Computed values

Compound  Method  Remark  Thermodynamic energy threshold E_thr at 0 K [eV]
gas-phase DI process e⁻ + AlCl2(NCO) → 2e⁻ + AlCl2⁺ + NCO  B2GP-PLYP-D3(BJ)//ωB97X-D3(BJ)  not checked against measurements  13.08